First-principles data

Q: What does rev-vdW-DF2//r2SCAN+rVV10 give for ZrN (100) surface, bare before adsorption, with 14.3 × 10¹⁴ Cl atoms/cm² adsorbed (surface unit cell of 0.84 nm²) (remark: a rebuilt layer, which a real surface needn't reach; its electronic state is in doubt; the slab may be too thin; this coverage is unstable against its neighbours, or a lower structure was missed)?
A: The electron work function is 5.29 eV and the change in work function from the unmodified surface is 2.56 eV.

Task: estimate the r2SCAN on HSE06 geometries result for Co_Al in 2H-AlN (+1 charge state, S = 5/2, near-C3v symmetry).
Answer: total spin-up minus spin-down population of the Al atoms 0.17 electrons, total spin-up minus spin-down population of the Co atoms 3.06 electrons and total spin-up minus spin-down population of the N atoms 1.77 electrons